DFT results

formula; space group; system; theory; remark; result
H-terminated Si(100)-(2×1) (one H per dimer atom); -; "band of the rock of CH3 bonded to N (the 2nd highest in wavenumber of 3 such; 2 modes per cell) at the reacting site after the step Si-H* + HfCp(NMe2)3 → Si-Hf(C5H5)(NMe2)2* + HNMe2, cell area 1.2 nm²"; r2SCAN+rVV10; "not checked against measurements; this method's intensities are noisy on Si and Ge, and weak ones by twofold or more; the product may have lower forms"; per-cell infrared absorption intensity for light polarized normal to the surface 2.0 km/mol
c-In2O3; -; silicon–oxygen complex (Si_In–O_i), charge +2, spin 1/2, on the In site with 6 O at a mean 2.19 Å, about C1 symmetry, nucleus: O with 1 Si at 1.77 Å and 2 In at 2.21 to 2.25 Å, 2.36 Å from the atom with the most spin; hybrid DFT (HSE06); -; "smallest-magnitude principal value of the ¹⁷O hyperfine tensor -0.46 MHz; ¹⁷O HFC principal value Aii (second largest in magnitude) -0.56 MHz; ¹⁷O HFC principal value Aii (greatest in magnitude) -39.4 MHz; core contribution to the ¹⁷O Fermi contact term 11.0 MHz"
the gas-phase reaction MgCp(OMe) → MgCp + OMe; -; -; ωB97M-V//PBE0-D3(BJ); not checked against measurements; "bond dissociation energy at 298 K (as an enthalpy) 395.6 kJ mol⁻¹; ΔrG (298 K, 1 bar) 351 kJ mol⁻¹; ΔrG (500 K, 1 bar) 317 kJ mol⁻¹; ΔrG (700 K, 1 bar) 283 kJ mol⁻¹"
RuO4(ads) on a-SiO2, Si-CH3 site density 4.1 /nm²; -; associative (non-dissociative) adsorption at 0.69 nm⁻²; r2SCAN+rVV10; "one small patch, and a learned potential made the glass; at best metastable, as a reacted form is lower in r2SCAN+rVV10"; "adsorption-induced deformation energy of the surface 0.02 eV; adsorbate distortion energy 0.00 eV; interaction energy between the deformed adsorbate and the deformed surface -0.57 eV; non-local van der Waals contribution to the adsorption energy -0.37 eV; zero-point energy change upon adsorption (ΔZPE) 0.02 eV; highest harmonic wavenumber of the adsorbate 986 cm-1"
gas-phase dissociation RuCp(CO)2⁺ → Ru(CO)2 + Cp⁺; -; -; ωB97M-V//ωB97X-D3(BJ); not checked against measurements; fragmentation energy at 0 K 5.70 eV
fluorinated α-Al2O3(0001), with 10.2 F per nm²; -; ligand transfer F* + Hacac → acac* + HF, which hands acac to a top Al atom (originally bonded to 2 O and 2 F), 1.37 nm² cell; rev-vdW-DF2//r2SCAN+rVV10; "not checked against measurements; the starting site has a lower form"; "adsorption energy before reaction (negative if bound) -1.59 eV; ΔE_rxn (separated reactants → separated products) -1.05 eV; reaction energy to the adsorbed products, referenced to the separated reactants, excluding desorption -1.47 eV; desorption energy (E_des) of the gas-phase product 0.42 eV"
HCl* + O* → OH* + Cl* on an Al-terminated RuAl(100) slab; -; -; RPBE//rev-vdW-DF2; -; activation barrier with respect to the separately adsorbed reactants 0.13 eV
Al6Re; Cmcm, No. 63; aluminum interstitial; RPBE + defect scattering theory; "not checked against measurements; only the initial slope, as a whole at.% may add far less; a host atom left its site as it relaxed; another form has nearly the same energy"; average residual resistivity per at.% over crystal directions, dilute limit 61.7 μΩ cm per at.%
amorphous InGaZnO4 of low density (5.24 g/cm³); -; "In atom (neighbours O at 2.14, 2.15, 2.20, 2.20, 2.35 and 2.59 Å; nearest metal Ga at 3.00 Å; 5.25 Å from the defect) at an O vacancy (charge +1; the missing O was bonded to 2 Ga and 1 Zn; nearest metals Ga at 1.7 Å, Ga at 1.8 Å, Zn at 3.3 Å, Ga at 3.9 Å and In at 3.9 Å)"; HSE06 on r2SCAN geometries; "not checked against measurements; a learned potential made the glass; this method's Ga and In couplings were 30 to 70% too small in two measured radicals; the isotropic part lacks core polarization; this form is never the stable one in HSE06"; "isotropic hyperfine interaction with the indium-115 nucleus 34.9 MHz; principal ¹¹⁵In hyperfine coupling constant of least magnitude 33.4 MHz; intermediate-magnitude principal value of the ¹¹⁵In hyperfine tensor 33.6 MHz; ¹¹⁵In hyperfine interaction along the principal axis of strongest coupling 37.8 MHz"
3C-SiC; F-43m, No. 216; carbon interstitial, 3C polytype, charge 0, spin 1, about D2d symmetry, nucleus: Si with 4 C at 1.85 to 1.89 Å, 4.37 Å from the atom with the most spin, mean of 8 alike; PBEsol on HSE06 geometries; not a gapped ground state in this method; net unpaired spin inside the atomic Voronoi polyhedron 0.012 electrons
extra magnesium atom in sp² amorphous BN; -; charge state 0, averaged over the lowest-energy site in each cell; DFT (r2SCAN); "not checked against measurements; the glass is a bond-switching model; the glass settled further in some cells"; "solution energy with bulk magnesium as the reference state -1.71 eV; E_sol (ref. free Mg atom) -3.42 eV"
self-trapped holes (a peroxide at charge +2) in amorphous In-Zn oxide (In:Zn = 1:3); -; mean over sites at the top of the valence band; HISS; "a learned potential made the glass; not checked against measurements, and a related check on crystals missed"; "(2+/0) transition level below the conduction band 1.72 eV; (2+/0) transition level above the valence band 1.23 eV"
GaMe3 adsorbed on bare Pd(111); -; coverage 0.95 per nm², reacted: split into GaCH3 (on Pd) and 2 × CH3 (on Pd), 2 Ga-C bonds opened; rev-vdW-DF2; -; shortest adsorbate–surface Ga–Pd distance 2.42 Å
decomposition of adsorbed CHCHCH to adsorbed CHCCH and adsorbed H on the silicon-terminated (10-11) face of hexagonal MoSi2; -; -; optB88-vdW//rev-vdW-DF2; the same calculation in rev-vdW-DF2 missed its lab check; activation energy from the adsorbed reactant 1.41 eV
loss of the cyclic CCHCHCHCH ligand from adsorbed Mo(cyclo-CCHCHCHCH) to the Mo(321) surface, leaving Mo*; -; -; rev-vdW-DF2; this method missed its lab check; activation energy from the adsorbed reactant 0.52 eV
pristine Cu(111); -; "reaction Hf(MeCp)2Me(OMe) → C14H19HfO* + H* (by C-H scission; Hf(MeCp)2Me(OMe) = methoxo(methyl)bis(methylcyclopentadienyl)hafnium), 1.48 nm² supercell"; rev-vdW-DF2//r2SCAN+rVV10; r2SCAN+rVV10 missed its lab check on barriers; "energy barrier with respect to the adsorbed state 1.34 eV; transition-state energy relative to the separated reactants 0.46 eV"
interstitial Mo in amorphous Ni60Nb40; -; relaxed from the largest voids, site-averaged; DFT (r2SCAN); "not checked against measurements; a learned potential made the glass"; solution energy with bulk molybdenum as the reference state 0.81 eV
clean TiN (100) facet; -; inhibitor layer of (diethylamino)trimethylsilane (bound by SiMe3(NEt2) → SiC7H18N* + ½ H2), 1.78 nm² supercell; r2SCAN+rVV10; "this method missed its lab check on layers' densities and losses; this layer may not form"; saturation density of molecules, until sites are exhausted or further molecules bind over 0.5 eV more weakly than the first 1.7 molecules per nm²
amorphous Ga-Zn oxide (Ga:Zn = 5:1); -; Zn atom (bonded to 5 O at 2.05 to 2.11 Å), defect-free, quenched sample 2; r2SCAN with semicore states; "such values missed their lab check; a learned potential made the glass"; nuclear quadrupole coupling constant C_Q of ⁶⁷Zn 13.0 MHz
gas-phase reaction SiCl(CH3)3 + Si(OH)2(OSiH3)2 → Si(CH3)3(OSi(OH)(OSiH3)2) + HCl; -; "second reactant: a molecular model of a geminal silanol; surface modeled: silica"; r2SCAN-D4//ωB97X-D3(BJ); not checked against measurements; 298 K reaction enthalpy -17.4 kJ mol⁻¹
amorphous Al2O3 on amorphous InGaZn4O7; -; "O atom (bonded to 2 Al at 1.75 to 1.84 Å and 1 In at 2.23 Å; 1.3 Å into the amorphous Al2O3 from the interface) in a stack"; r2SCAN ΔSCF on HSE06 geometries; "atoms' shifts narrowly missed their lab check; one small model of the interface; includes this model's interface dipole"; O 1s core-level shift with respect to the mean binding energy in the a-InGaZn4O7 interior 0.22 eV
CoSi2; Fm-3m, No. 225; self-supporting film (orientation (100), thickness 0.71 nm), 5 atomic layers, Si-terminated on both sides, ordered F adlayer of 7.1 atoms/nm² on the top surface; RPBE on rescaled r2SCAN geometries; not checked against measurements; [E(slab + n F) − E(slab) − (n/2) E(F2)]/n without ZPE -3.93 eV
aqueous cleavage of the Si-O bond of Si(C3H7)(OH)2-OSiH3 (a cluster model of a low-k film or a silane's monolayer) by HF with H3O⁺; -; 1 M pre-complexed etchant, +3 explicit H2O, associative route; LC-ωPBE-D3(BJ)/SMD//B3LYP-D4; this method missed its lab check; "maximum Gibbs energy rise from the reactants or any minimum to a later transition state at 25 °C 72.3 kJ mol⁻¹; log10 of the per-bond transition state theory rate in s⁻¹ at 25 °C with 1 M preformed etchant complex 0.1"
Si2N2O; -; O PKA, sinoite structure, c < b < a, PKA bonded to 2 Si, 200-atom supercell, 0 K, recoil away from a neighbor about 3° off their bond axis, 29° from the direction to a bonded neighbor, 99° from the c axis, impact parameter 0.5 Å with the N atom 2.7 Å ahead, single trajectory, PKA energy 20.6 eV; r2SCAN molecular dynamics; -; "distance of the primary knock-on atom (PKA) from its initial position at 2.85 fs 0.43 Å; distance of the primary knock-on atom (PKA) from its initial position at 4.31 fs 0.60 Å; distance of the primary knock-on atom (PKA) from its initial position at 5.92 fs 0.74 Å; distance of the primary knock-on atom (PKA) from its initial position at 9.08 fs 0.94 Å; distance of the primary knock-on atom (PKA) from its initial position at 12.65 fs 1.16 Å; distance of the primary knock-on atom (PKA) from its initial position at 19.11 fs 1.51 Å"
amorphous 1:1:2 indium-gallium-zinc oxide; -; "Zn atom (bonded to 4 O; 3.95 Å from the defect) at an O vacancy (charge 0; the missing O was bonded to 2 Ga and 1 Zn; nearest metals Ga at 1.5 Å, Ga at 1.8 Å, Ga at 3.2 Å, Zn at 3.3 Å and Zn at 3.4 Å)"; DFT (r2SCAN); "such values missed their lab check; a learned potential made the glass; includes a lasting rearrangement of the glass"; "nuclear quadrupole coupling constant C_Q of ⁶⁷Zn -16.9 MHz; electric field gradient asymmetry parameter 0.55"
CaF2; Fm-3m, No. 225; sodium dopant on a calcium site, charge -1, atom: F with 3 Ca at 2.30 Å and 1 Na at 2.43 Å, 2.4 Å from the defect; PBEsol ΔSCF on r2SCAN geometries; such values missed their lab check, which had only other elements; F 1s core-level shift relative to the perfect crystal -0.86 eV
C2H4 adsorbed on bare cubic TaN(100), distorted; -; coverage 0.65 per nm², intact; rev-vdW-DF2; "the thin slab distorts; the surface is metastable, as it has a lower form"; shortest adsorbate–surface C–Ta distance 2.22 Å
rearranged bare monoclinic HfO2(001) after adsorption of 2.8 HBr/nm²; -; removal of one surface atom as H2O(g), 1.05 nm² surface cell; r2SCAN+rVV10; "not checked against measurements; an upper bound"; energy required for removal at the least strongly held site found, any ligands being taken from the surface 1.91 eV
Si dangling bond (Si₂Ge back-bonds) near the interface of HfO2/SiO2 with Si0.5Ge0.5(001) strained to the Si lattice; -; 0.5 Å into the Si0.5Ge0.5 from interface 1, the upper (001) face of Si0.5Ge0.5 against SiO2, total charge 0, reaction: Si• + H2 → Si-H + H; LC-ωPBE + transition-state theory with a kT/h prefactor; "one path at one site in one model; the bonds that change differ from those named; the released atom ends up bonded, not free; the same calculation in HSE06 missed its lab check"; "order of magnitude, log10(k/s⁻¹), of the forward rate with zero-point vibrational energy correction at 125 °C -4.2; order of magnitude, log10(k/s⁻¹), of the forward rate with zero-point vibrational energy correction at 400 °C 3.0; log10(k_rev/s⁻¹) with zero-point energy correction at 125 °C -1.7; log10(k_rev/s⁻¹) with zero-point energy correction at 400 °C 4.5"
gas-phase reaction Mg(acac)2(OH2) → Mg(acac)2 + H2O; -; acac: acetylacetonato; CCSD(T)//PBE0-D3(BJ); not checked against measurements; bond dissociation energy at 298 K (as an enthalpy) 40.5 kJ mol⁻¹
single adsorbed Ir atom on Ir(111) surface-alloyed with Cr to 25% of the top layer; -; -; DFT-PBEsol; the added element's arrangement is assumed; "shortest adatom–Ir bond length at the saddle point of the hop with the lowest activation energy 2.38 Å; adatom height at the transition state of the easiest hop, relative to the clean surface's outermost atom 1.88 Å; Bader partial charge at the lowest-barrier hop's transition state -0.19 e; absolute Hirshfeld spin moment of the adatom at the saddle point of the easiest hop 0.32 μ_B"
CuAl2; I4/mcm; Na on Al's site; DFT (r2SCAN); not checked against measurements; dissolution energy of Na with elemental bulk Na and Al as reference states 1.02 eV